Computed values

DFT (PBEsol) run on cadmium selenide (CdSe), slab model of the (101̄0) surface, with a thickness of about 11 Å finished: IP = 5.69 eV
r2SCAN+D4 run on rhombohedral BiCsSTe (R3m), (112̄0) face, 10.9 Å thick film finished: surface energy σ = 0.35 J/m^2
r2SCAN+D3(BJ) run on scheelite-type zirconium orthosilicate, substitutional gold impurity at the zirconium site (AuZr), site fraction 1/8 finished: substitution energy E_sub = 14.64 eV
TM run on orthorhombic SnFeAg₂S₄ (Pmn2₁) (remark: not the ground state) finished: highest spin moment of any atom = 3.172 μB
DFT (LDA) run on PtCu3 (Pm-3m) finished: DOS within ~0.4 eV of EF = 0.513 states/eV per atom
MS-PBEl run on orthorhombic ZnMg₂Si (Amm2), (010) face, 11.7 Å thick film (remark: doubtful: it includes the strain energy of another functional's geometry) finished: surface energy σ = 0.93 J/m^2
r2SCAN+D3(BJ) run on monoclinic Ru₄SeCl₉Br₂ (Cm), close dopant pair finished: closest separation of the Se atom pair = 3.429 Å
DFT (r2SCAN) run on NbTaTi₃, slab model of the (110) surface, ≈10-Å-thick layer with the outermost Nb substituted by Hf, indices in the ordered crystal's lattice basis finished: work function φ = 3.47 eV
DFT (r2SCAN) run on rhombohedral ZnSc₂O₄ (R3m), substitutional fluorine impurity at the oxygen site (FO) (site 2 of 4), site fraction 1/16 finished: substitution energy E_sub = 1.66 eV
r2SCAN+SOC run on YSi2 (P6/mmm), (10-11) surface, 13.1 Å film finished: work function φ = 4.05 eV [experiment: YSi2 (phase not stated): work function = 3.48 eV (thermionic emission)]
DFT (LDA) run on monoclinic Cu₄Pd (C2/m), substitutional gold impurity at the palladium site (AuPd), site fraction 1/6 finished: DOS within ~0.4 eV of EF = 0.309 states/eV per atom
WC run on rhombohedral GaCuPdBa (R3m), (112̄0) face, 4.4 Å thick film (remark: doubtful: it includes the strain energy of another functional's geometry) finished: surface energy σ = 0.86 J/m^2
DFT (PBEsol) run on Mn₃N, slab model of the (112̄0) surface, thickness ≈ 8 Å, Ni substituted for the outermost Mn (remark: doubtful) finished: magnetic moment = 0.01 μ_B/atom
evGW0@r2SCAN run on Ba2VPO7 (Cm), neutral O vacancy (site 2 of 5), 33-atom cell finished: calculated widest band gap in the vicinity of the Fermi level = 6.056 eV, calculated electronic gap between occupied and empty levels = 6.056 eV
TM run on CaPtP (Pmc21) (remark: doubtful: it includes the strain energy of another functional's geometry) finished: heat of formation = -1.07 eV per atom
PET-OMAD-S (machine-learned potential) run on monoclinic SnPb₄Se₂Te₃ (Cm) finished: volume per atom = 30.9 A^3/atom